Calculated properties

Compound & Symmetry & Theory & Result \\
\hline
C$_{16}$H$_{16}$Cl$_4$N$_2$O$_6$U & P-1 & r2SCAN+rVV10 & B$_0$ 18 GPa \\
NASICON-type Na$_4$Zr$_2$Ge$_3$O$_{12}$ & - & r²SCAN & principal EFG component V$_{zz}$ at the Zr site 4.12 ×10²¹ V/m²; EFG asymmetry (Zr) 0.00; magnitude of the Zr quadrupole coupling constant 17.5 MHz; max. NQR freq. (Zr) 5.26 MHz; principal EFG component V$_{zz}$ at the Ge site 2.60 ×10²¹ V/m²; EFG asymmetry (Ge) 0.64 \\
Cs$_3$Rb$_2$PuO$_6$ & C2/m & HSE & computed E$_{gap}$ 3.41 eV \\
Ca$_2$Au & Pnma & r²SCAN & modulus of elasticity in shear 13.7 GPa; Young's modulus E 36.8 GPa; Poisson's coefficient ν 0.34; ρ$_{calc}$ 5.36 g cm⁻³; bulk modulus B 38.9 GPa; universal anisotropy 0.49 \\
La$_6$As$_3$P$_2$O & C2/m & r2SCAN+rVV10 & average Bader charge of La 1.66 e; average Bader charge of As -1.67 e; average Bader charge of P -1.75 e; average Bader charge of O -1.47 e \\
Rb$_6$PbBr$_8$ & R-3 & r2SCAN+rVV10 & formation enthalpy -1.79 eV per atom \\
Sc$_5$CuAu$_4$ & P4/mmm & r²SCAN & DOS at E$_F$ 0.59 per eV per atom \\
Cr5Ir6Al & Immm & r²SCAN & principal EFG component V$_{zz}$ at the Al site 0.86 ×10²¹ V/m²; EFG asymmetry (Al) 0.15; magnitude of the Al quadrupole coupling constant 3.04 MHz; max. NQR freq. (Al) 0.909 MHz \\